beta-AgBiSe2
functional: r²SCAN
average Ag Bader charge: 0.41 e
average Bi Bader charge: 1.11 e
average Se Bader charge: -0.76 e

monoclinic NaTlCrO4 in P2_1/m
functional: r²SCAN
average Na Bader charge: 0.90 e
average Tl Bader charge: 0.85 e
average Cr Bader charge: 2.15 e
average O Bader charge: -0.98 e

monoclinic CaN2I2 in C2/m
functional: r2SCAN+rVV10
average Ca Bader charge: 1.52 e
average N Bader charge: -0.01 e
average I Bader charge: -0.75 e

monoclinic Mn13Al4Sb2Si2O28 in C2/m
functional: r2SCAN+U
average Mn Bader charge: 1.53 e
average Al Bader charge: 2.56 e
average Sb Bader charge: 3.03 e
average Si Bader charge: 3.31 e
average O Bader charge: -1.53 e

rhombohedral SrPd2CuGa4 in R-3m
functional: r²SCAN
average Sr Bader charge: 1.37 e
average Pd Bader charge: -0.87 e
average Cu Bader charge: -0.06 e
average Ga Bader charge: 0.11 e

tetragonal CaPdBN in P4/nmm
functional: r²SCAN
average Ca Bader charge: 1.52 e
average Pd Bader charge: -0.39 e
average B Bader charge: 1.00 e
average N Bader charge: -2.13 e

monoclinic Cu2CoBr5 in Cm
functional: r2SCAN+U+rVV10
average Cu Bader charge: 0.68 e
average Co Bader charge: 1.08 e
average Br Bader charge: -0.49 e

cubic LaMg2In in F-43m
functional: r²SCAN
average La Bader charge: 0.89 e
average Mg Bader charge: 0.58 e
average In Bader charge: -2.04 e

tetragonal La5Mg4Zn in P4/mmm
functional: r²SCAN
average La Bader charge: 0.74 e
average Mg Bader charge: -0.59 e
average Zn Bader charge: -1.33 e

monoclinic Li2TmScSe4 in P2/m
functional: r²SCAN
average Li Bader charge: 0.91 e
average Tm Bader charge: 1.90 e
average Sc Bader charge: 1.82 e
average Se Bader charge: -1.38 e

orthorhombic Sc5MgRh6 in Immm
functional: r²SCAN
average Sc Bader charge: 1.57 e
average Mg Bader charge: 1.57 e
average Rh Bader charge: -1.57 e

Mg2PdGa3 in Pmm2
functional: r²SCAN
average Mg Bader charge: 1.60 e
average Pd Bader charge: -1.40 e
average Ga Bader charge: -0.60 e

Au4Ga2Sn in R-3m
functional: r²SCAN
average Au Bader charge: -0.57 e
average Ga Bader charge: 0.73 e
average Sn Bader charge: 0.82 e

monoclinic Ni8Pt3Ga in Cm
functional: r²SCAN
average Ni Bader charge: 0.14 e
average Pt Bader charge: -0.58 e
average Ga Bader charge: 0.58 e

tetragonal Sc3TaRu4 in I4/mmm
functional: r²SCAN
average Sc Bader charge: 1.50 e
average Ta Bader charge: 1.15 e
average Ru Bader charge: -1.42 e

Ba2Au6InAl in C2/m
functional: r²SCAN
average Ba Bader charge: 1.42 e
average Au Bader charge: -0.89 e
average In Bader charge: 0.55 e
average Al Bader charge: 1.97 e

orthorhombic BaSr2Ag in Cmcm
functional: r²SCAN
average Ba Bader charge: 0.76 e
average Sr Bader charge: 0.68 e
average Ag Bader charge: -2.12 e

trigonal LiYPd2P2 in P-3m1
functional: r²SCAN
average Li Bader charge: 0.86 e
average Y Bader charge: 1.81 e
average Pd Bader charge: -0.47 e
average P Bader charge: -0.87 e

tetragonal V2PtGe in P4/mmm
functional: r²SCAN
average V Bader charge: 0.92 e
average Pt Bader charge: -1.53 e
average Ge Bader charge: -0.32 e

hexagonal Mg2Ti3O8 in P6_3mc
functional: r²SCAN
average Mg Bader charge: 1.76 e
average Ti Bader charge: 2.33 e
average O Bader charge: -1.31 e

rhombohedral KPaP2 in R-3m
functional: r2SCAN+rVV10
average K Bader charge: 0.78 e
average Pa Bader charge: 2.01 e
average P Bader charge: -1.39 e

cubic LaIn2 in Fd-3m
functional: r²SCAN
average La Bader charge: 1.19 e
average In Bader charge: -0.59 e

tetragonal HfZrPd in P4/nmm
functional: r²SCAN
average Pd Bader charge: -1.52 e

C12H24Si3 in Fdd2
functional: r2SCAN+rVV10
average Si Bader charge: 2.97 e
average C Bader charge: -0.80 e
average H Bader charge: 0.03 e